Computed values

Crystal & Space group & System & Theory & Remark & Result & expt. \\
\hline
SrVCoP2 & I-4m2 & Ni substituting for Co, 1 in 5 & PBEsol+DMFT & - & long-time d-shell moment in the paramagnet (maximum over sites) 0.683 Bohr magnetons; largest equal-time local magnetic moment of any d shell 1.984 Bohr magnetons & - \\
(100)-oriented Cs4TeHI surface & I4mm, No. 107 & thickness t = 5.6 Å & r²SCAN & - & ionization energy 2.93 eV & - \\
chalcopyrite ZnSiAs2 & I-42d & B substituting for Zn, 1 in 8 & PBEsol & - & substitution energy E_sub 2.04 eV & - \\
(110)-oriented Ag2V3 surface & I4/mmm, No. 139 & thickness t = 6.4 Å & PBEsol & - & density of states N(E) averaged over approximately E_F ± 0.2 eV 0.801 states/eV per atom & - \\
ordered Mg2Hf0.75Zr0.25Pb & I4/mmm, No. 139 & - & r²SCAN & - & atomic volume 21.8 Å³/atom & - \\
IrIn2O6 & P42/mnm & (001) surface, 4.9 Å film & r2SCAN+D3(BJ) & - & density of states N(E) averaged over approximately E_F ± 0.2 eV 0.180 states/eV per atom; spin polarization near E_F 23.94 %; largest on-site spin moment 1.173 Bohr magnetons & - \\
(110)-oriented AlRu3Nb2 surface & P4/mmm, No. 123 & thickness t = 8.7 Å & vdW-DF & doubtful: it includes the strain energy of another functional's geometry & specific surface energy 1.88 J m-2 & - \\
Hf2Sb & I4/mmm, No. 139 & Bi_Sb center, site fraction 1/16 & MACE-MPA-0 (machine-learned potential) & - & substitution energy E_sub 0.79 eV & - \\
Li4Ca2MgSi2N6 & C2/m & Bi substituting for Si, 1 in 4 & evGW@r2SCAN & doubtful & calculated largest gap near E_F 2.125 eV & - \\
Ag3Te & C2/m, No. 12 & neutral Vac_Te center, Te-rich limit, 32-atom supercell & r²SCAN & doubtful: it includes the strain energy of another functional's geometry & formation enthalpy 0.48 eV & - \\
YSc5Ga6O18 & P3 & - & PBEsol & - & reciprocal of the direction-averaged inverse hole effective mass 2.296 m₀; excess enthalpy over a mechanical mixture of P63cm YGaO3 and P63cm ScGaO3 2.195 meV per atom & - \\
Ag5Zr & P4/mmm, No. 123 & Mg_Ag center (site 3 of 3), site fraction 1/20 & HSE06 & - & substitution energy E_sub -0.25 eV & - \\
InPO4 & I41/amd, No. 141 & neutral Vac_P center, 36-atom cell, μ_i = μ_i(pure element) & PBEsol & - & formation enthalpy 11.82 eV & - \\
tetragonal CuSrO2 & - & Mg_Sr center, site fraction 1/8 & r²SCAN & - & length of lattice vector a 3.885 Å; cell length c 3.393 Å; average distance from the dopant site to its 8 nearest neighbors 2.425 Å; change in average atomic volume -2.628 % & - \\
(11-20)-oriented Nb4B2SnS surface & P-6m2, No. 187 & thickness t = 4.9 Å & PBEsol & - & specific surface energy 2.65 J m-2 & - \\
MgCa5 & P-62m, No. 189 & neutral Mg_i center, Ca-rich limit, 36-atom supercell & HSE06 & doubtful: it includes the strain energy of another functional's geometry & formation enthalpy 0.82 eV & - \\
Zn5Ag5Ca2 & Pmmm, No. 47 & neutral Vac_Ca center (next to 6 Ag and 12 Zn), 24-atom supercell & r²SCAN & - & density of states N(E) averaged over approximately E_F ± 0.4 eV 0.404 states/eV per atom & - \\
NiBa2F6 & - & (0001) film, approximately 9 Å thick, indexed in the unit cell of the ordered structure & PBEsol & - & length of lattice vector a 5.692 Å; average nearest-neighbor distance ⟨d_NN⟩ 2.147 Å & - \\
(010)-oriented Sn2AgAs3 surface & Cc, No. 9 & thickness t = 19.2 Å & TASK & - & vacuum work function 4.40 eV & - \\
(100)-oriented AlSb surface & P42/mnm, No. 136 & thickness t = 18.7 Å & HISS+SOC & - & EA 4.70 eV & AlSb (zincblende, F-43m): electron affinity = 3.64 eV (300 K) \\
PuOF & P4/nmm & (100) surface, 3.9 Å film & PBEsol & doubtful & vacuum work function 2.72 eV & - \\
Mn2FeCo & - & (11-20) film, about 7 Å thick, with Ni for the outermost Mn & HSEsol & doubtful & vacuum work function 4.02 eV & - \\
GaCoIrSc & F-43m, No. 216 & - & PBEsol & - & length of lattice vector a 6.058 Å; mass density 10.93 g/cm3; average nearest-neighbor distance ⟨d_NN⟩ 2.623 Å; minimum atomic pair distance r_min 2.623 Å & - \\
AgAuZr4 & P4/mmm, No. 123 & - & EAM (force field) & doubtful: it relaxed to a cell whose proportions differ from the given one's by over 8% & atomic volume 21.8 Å³/atom & - \\
IrSc2Mg & Fm-3m, No. 225 & Hf_Sc center, site fraction 1/16 & SevenNet-0 (machine-learned potential) & - & substitution energy E_sub 0.20 eV & - \\
(11-20)-oriented CuMg2Ca2 surface & R-3m, No. 166 & thickness t = 10.4 Å & HISS & - & calculated VBM–CBM gap 0.00 eV & - \\
CaRuO3 & - & (001) film, about 8 Å thick & LDA & - & total magnetic moment per atom 0.21 Bohr magnetons per atom & - \\
Zn2HgTe3 & C2, No. 5 & - & r²SCAN & - & length of lattice vector a 7.823 Å; unit-cell parameter b 4.277 Å; cell length c 10.11 Å & - \\
Y2IrNi & Amm2 & (010) surface, 11.6 Å film & PBEsol & - & vacuum work function 3.44 eV & - \\
TaSr2O4 & I4/mmm, No. 139 & - & N12 & - & density of states N(E) averaged over approximately E_F ± 0.2 eV 0.385 states/eV per atom & - \\
BaAu & Pnma & Cu substituting for Au, 1 in 16 & vdW-DF3-opt1 & - & density of states N(E) averaged over approximately E_F ± 0.4 eV 0.654 states/eV per atom & - \\
BiLa3O6 & R-3, No. 148 & Br_O center (site 2 of 2), site fraction 1/24 & PBEsol & - & net spin magnetization integrated over the cell 1 Bohr magnetons; largest on-site spin moment 0.133 Bohr magnetons & - \\